DFT results

Q: What does LAK + Landauer transport give for the Os-rich (1 0 0) antiphase boundary with displacement vector 1/2[1 -1 1] in CsCl-type OsAl (remark: the same calculation in r2SCAN missed its lab check on pure metals' clean boundaries)?
A: The specific resistance is 4.54 fΩ m², the mean electron reflection probability is 85.1 % and the Landauer conductance per area is 0.1875 ×10¹⁵ S/m².

Task: estimate the LAK + Landauer transport result for the Σ19 (331)[1-10] symmetric tilt grain boundary in CsCl-type NiAl (remark: the same calculation in r2SCAN missed its lab check on pure metals' clean boundaries; a lower structure may exist).
Answer: specific resistance 0.938 fΩ m², mean electron reflection probability 49.5 % and Landauer conductance per area 0.5283 ×10¹⁵ S/m²

Task: estimate the LAK + Landauer transport result for the Σ15 (5-12)[11-2] symmetric tilt grain boundary in fluorite NiSi2 (remark: the same calculation in r2SCAN missed its lab check on pure metals' clean boundaries).
Answer: specific resistance 3.96 fΩ m², mean electron reflection probability 67.1 % and Landauer conductance per area 0.1697 ×10¹⁵ S/m²

Q: What does r2SCAN + Landauer transport give for the fcc Rh(001) / 6.9 O atoms per nm² / fcc Rh(001) junction (listed from the bottom up, close-packed rows parallel) (remark: this method missed its lab check on sharp joins of pure metals; an idealized interface; a lower structure may exist)?
A: The specific resistance is 0.314 fΩ m², the mean electron reflection probability is 42.7 % and the Landauer conductance per area is 1.357 ×10¹⁵ S/m².

Q: What does LAK + Landauer transport give for the 42° asymmetrical (5 -1 2)/(2 -1 -1) grain boundary of RhSi (MnP structure) (remark: the same calculation in r2SCAN missed its lab check on pure metals' clean boundaries; a lower structure may exist; sensitive to the cell, as the crystal has few channels)?
A: The specific resistance is 8.27 fΩ m², the mean electron reflection probability (incident from the (5 -1 2) grain) is 58.8 %, the mean electron reflection probability (incident from the (2 -1 -1) grain) is 68.8 % and the Landauer conductance per area is 0.07715 ×10¹⁵ S/m².

Q: What does LAK + Landauer transport give for the asymmetric 96° grain boundary (1 1 -3)/(-1 2 0) in C54 TiSi2 (with a the shortest axis and c the longest) (remark: the same calculation in r2SCAN missed its lab check on pure metals' clean boundaries; a lower structure may exist)?
A: The specific resistance is 2.29 fΩ m², the mean electron reflection probability (incident from the (1 1 -3) grain) is 57.4 %, the mean electron reflection probability (incident from the (-1 2 0) grain) is 60.2 % and the Landauer conductance per area is 0.2561 ×10¹⁵ S/m².

Q: What does PBEsol + Landauer transport give for the Σ39 (111) twist grain boundary in fcc Ir (remark: the same calculation in r2SCAN missed its lab check)?
A: The specific resistance is 0.412 fΩ m², the mean electron reflection probability is 44.1 % and the Landauer conductance per area is 1.070 ×10¹⁵ S/m².

Q: What does PBEsol + Landauer transport give for the (33-61) twin interface in WC-type TaN (remark: the same calculation in r2SCAN missed its lab check on pure metals' clean boundaries; sensitive to the cell, as the crystal has few channels)?
A: The specific resistance is 74.3 fΩ m², the mean electron reflection probability is 77.0 % and the Landauer conductance per area is 0.01037 ×10¹⁵ S/m².

Q: What does PBEsol + SOC + Landauer transport give for the Σ77 (8-23)[11-2] symmetric tilt grain boundary in CsCl-type IrAl (remark: the same calculation in r2SCAN missed its lab check on pure metals' clean boundaries; may not be converged)?
A: The specific resistance is 6.43 fΩ m², the mean electron reflection probability is 66.7 % and the Landauer conductance per area is 0.1037 ×10¹⁵ S/m².

Task: estimate the r2SCAN + Landauer transport result for the Σ3 (11 11 -4)/(1 1 16)[1-10] asymmetric tilt grain boundary in bcc W (remark: this method missed its lab check; may not be converged).
Answer: specific resistance 1.67 fΩ m², mean electron reflection probability (incident from the (11 11 -4) grain) 57.3 %, mean electron reflection probability (incident from the (1 1 16) grain) 60.2 % and Landauer conductance per area 0.3515 ×10¹⁵ S/m²

Task: estimate the PBEsol + Landauer transport result for the (334)[1-10] symmetric tilt grain boundary in C11b MoSi2 (remark: the same calculation in r2SCAN missed its lab check on pure metals' clean boundaries; sensitive to the cell, as the crystal has few channels).
Answer: specific resistance 17.5 fΩ m², mean electron reflection probability 70.6 % and Landauer conductance per area 0.04040 ×10¹⁵ S/m²

Q: What does r2SCAN + Landauer transport give for the Σ75 (7-51)[11-2] symmetric tilt grain boundary in rock-salt TiC (remark: this method missed its lab check on pure metals' clean boundaries)?
A: The specific resistance is 6.63 fΩ m², the mean electron reflection probability is 68.0 % and the Landauer conductance per area is 0.1026 ×10¹⁵ S/m².

Q: What does LAK + Landauer transport give for the Σ13 (111) twist grain boundary in fcc Al (remark: the same calculation in r2SCAN missed its lab check)?
A: The specific resistance is 0.314 fΩ m², the mean electron reflection probability is 30.1 % and the Landauer conductance per area is 0.9581 ×10¹⁵ S/m².

Q: What does PBEsol + Landauer transport give for the asymmetrical tilt grain boundary Σ3 (22-1)/(001), rotation axis [1-10], in fcc Cu (remark: the same calculation in r2SCAN missed its lab check)?
A: The specific resistance is 0.126 fΩ m², the mean electron reflection probability (incident from the (22-1) grain) is 13.5 %, the mean electron reflection probability (incident from the (001) grain) is 11.2 % and the Landauer conductance per area is 0.9859 ×10¹⁵ S/m².

Task: estimate the PBEsol + Landauer transport result for the Σ3 (112)[1-10] symmetric tilt grain boundary in fluorite CoSi2 (remark: the same calculation in r2SCAN missed its lab check on pure metals' clean boundaries).
Answer: specific resistance 1.63 fΩ m², mean electron reflection probability 57.0 % and Landauer conductance per area 0.3506 ×10¹⁵ S/m²

Task: estimate the r2SCAN + Landauer transport result for the CsCl-type RhAl(110) / one sheet of graphene / CsCl-type RhAl(110) junction (listed from the bottom up, matched at 5:12:5 surface cells, strained by up to 0.6%, each crystal's close-packed rows turned from the last one's by 5° then 5°, taking the sheet's zigzag rows) (remark: this method missed its lab check on sharp joins of pure metals; an idealized interface).
Answer: specific resistance 103 fΩ m², mean electron reflection probability 97.7 % and Landauer conductance per area 0.009461 ×10¹⁵ S/m²

Q: What does LAK + Landauer transport give for the Mo-terminated A15 Mo3Al(001) / 7 atomic planes of Ta-terminated rock-salt TaN(111) / Mo-terminated A15 Mo3Al(001) junction (listed from the bottom up, matched at 5:15:5 surface cells, strained by up to 2.1%, each crystal's close-packed rows turned from the last one's by 13° then 13°) (remark: the same calculation in r2SCAN missed its lab check on sharp joins of pure metals; an idealized interface; a lower structure may exist)?
A: The specific resistance is 4.00 fΩ m², the mean electron reflection probability is 70.5 % and the Landauer conductance per area is 0.1761 ×10¹⁵ S/m².

Q: What does r2SCAN + Landauer transport give for the hcp Ru (43-71) twin boundary (remark: this method missed its lab check)?
A: The specific resistance is 0.400 fΩ m², the mean electron reflection probability is 37.3 % and the Landauer conductance per area is 0.9329 ×10¹⁵ S/m².

Q: What does LAK + Landauer transport give for the Σ17 (410)[001] symmetric tilt grain boundary in bcc Ta (remark: the same calculation in r2SCAN missed its lab check)?
A: The specific resistance is 0.677 fΩ m², the mean electron reflection probability is 53.2 % and the Landauer conductance per area is 0.7863 ×10¹⁵ S/m².

Task: estimate the LAK + Landauer transport result for the bcc Mo(110) / C2/m Al8Mo3(010) junction (listed from the bottom up, matched at 26:2 surface cells, strained by up to 1.5%, each crystal's close-packed rows turned from the last one's by 16°) (remark: the same calculation in r2SCAN missed its lab check on sharp joins of pure metals; an idealized interface; sensitive to the cell, as the crystal has few channels).
Answer: specific resistance 75.0 fΩ m², mean electron reflection probability (incident from the lower Mo) 99.1 %, mean electron reflection probability (incident from the upper Al8Mo3) 45.4 % and Landauer conductance per area 0.009632 ×10¹⁵ S/m²

Task: estimate the LAK + Landauer transport result for the (0001)-oriented TaSi2–O–TaSi2 sandwich with C40-structure leads and 3.4 interlayer atoms per nm² (listed from the bottom up, close-packed rows parallel) (remark: the same calculation in r2SCAN missed its lab check on sharp joins of pure metals; an idealized interface).
Answer: specific resistance 2.28 fΩ m², mean electron reflection probability 43.5 % and Landauer conductance per area 0.1907 ×10¹⁵ S/m²

Q: What does r2SCAN + Landauer transport give for the Σ21 (4-21)[11-2] symmetric tilt grain boundary in CsCl-type RuAl (remark: this method missed its lab check on pure metals' clean boundaries)?
A: The specific resistance is 1.31 fΩ m², the mean electron reflection probability is 63.8 % and the Landauer conductance per area is 0.4874 ×10¹⁵ S/m².

Q: What does r2SCAN + Landauer transport give for the sigma-17 [001] symmetric tilt boundary on (530) in face-centred cubic Ag (remark: this method missed its lab check)?
A: The specific resistance is 0.134 fΩ m², the mean electron reflection probability is 10.7 % and the Landauer conductance per area is 0.8000 ×10¹⁵ S/m².

Task: estimate the r2SCAN + Landauer transport result for the Σ57 (227)[1-10] symmetric tilt grain boundary in bcc Mo (remark: this method missed its lab check; may not be converged).
Answer: specific resistance 0.905 fΩ m², mean electron reflection probability 52.6 % and Landauer conductance per area 0.5813 ×10¹⁵ S/m²

Task: estimate the PBEsol + Landauer transport result for the hcp Ru(0001) / Mo-terminated A15 Mo3Al(001) junction (listed from the bottom up, matched at 15:4 surface cells, strained by up to 1.7%, each crystal's close-packed rows turned from the last one's by 14°) (remark: the same calculation in r2SCAN missed its lab check on sharp joins of pure metals; an idealized interface; a lower structure may exist).
Answer: specific resistance 1.76 fΩ m², mean electron reflection probability (incident from the lower Ru) 79.9 %, mean electron reflection probability (incident from the upper Mo3Al) 37.8 % and Landauer conductance per area 0.3351 ×10¹⁵ S/m²

Q: What does PBEsol + SOC + Landauer transport give for the intrinsic stacking fault on (1 1 1) with displacement vector 1/6[1 1 -2] in fcc Au (remark: the same calculation in r2SCAN missed its lab check)?
A: The specific resistance is 0.0993 fΩ m², the mean electron reflection probability is 7.68 % and the Landauer conductance per area is 0.7742 ×10¹⁵ S/m².

Q: What does PBEsol + Landauer transport give for the (30-32) twin boundary in WC-type WC (remark: the same calculation in r2SCAN missed its lab check on pure metals' clean boundaries)?
A: The specific resistance is 8.17 fΩ m², the mean electron reflection probability is 71.5 % and the Landauer conductance per area is 0.08749 ×10¹⁵ S/m².

Q: What does PBEsol + Landauer transport give for the Σ43 (335)[1-10] symmetric tilt grain boundary in CsCl-type RhAl (remark: the same calculation in r2SCAN missed its lab check on pure metals' clean boundaries)?
A: The specific resistance is 2.60 fΩ m², the mean electron reflection probability is 52.9 % and the Landauer conductance per area is 0.2035 ×10¹⁵ S/m².

Task: estimate the r2SCAN + Landauer transport result for Sc substituting for Al at the asymmetric 35.4° grain boundary (1 -4 1)/(-11 -4 5) (Σ27) in L12 Al3Sc (lowest arrangement found, 0.94 antisite atoms per nm²) (remark: this method missed its lab check on pure metals' clean boundaries).
Answer: specific resistance 1.79 fΩ m², mean electron reflection probability (incident from the (1 -4 1) grain) 51.1 %, mean electron reflection probability (incident from the (-11 -4 5) grain) 50.0 % and Landauer conductance per area 0.2821 ×10¹⁵ S/m²

Q: What does LAK + Landauer transport give for the fcc Rh(111) / 1 atomic plane of hcp Ti(0001) / fcc Rh(111) junction (listed from the bottom up, matched at 16:13:16 surface cells, strained by up to 1%, each crystal's close-packed rows turned from the last one's by 14° then 14°, the two leads twinned) (remark: the same calculation in r2SCAN missed its lab check on sharp joins of pure metals; an idealized interface)?
A: The specific resistance is 0.903 fΩ m², the mean electron reflection probability is 66.9 % and the Landauer conductance per area is 0.7404 ×10¹⁵ S/m².

Q: What does LAK + Landauer transport give for the 59° asymmetrical (-9 3 4)//(7 -1 -16) boundary in C11b-structured WSi2 (remark: the same calculation in r2SCAN missed its lab check on pure metals' clean boundaries; a lower structure may exist; sensitive to the cell, as the crystal has few channels)?
A: The specific resistance is 23.8 fΩ m², the mean electron reflection probability (incident from the (-9 3 4) grain) is 75.6 %, the mean electron reflection probability (incident from the (7 -1 -16) grain) is 78.3 % and the Landauer conductance per area is 0.03229 ×10¹⁵ S/m².

Task: estimate the LAK + Landauer transport result for the hcp Ru(0001) / Al3-terminated C15 Al2La(111) junction (listed from the bottom up, matched at 13:3 surface cells, strained by up to 1.1%, each crystal's close-packed rows turned from the last one's by 16°) (remark: the same calculation in r2SCAN missed its lab check on sharp joins of pure metals; an idealized interface).
Answer: specific resistance 3.10 fΩ m², mean electron reflection probability (incident from the lower Ru) 86.8 %, mean electron reflection probability (incident from the upper Al2La) 51.0 % and Landauer conductance per area 0.2220 ×10¹⁵ S/m²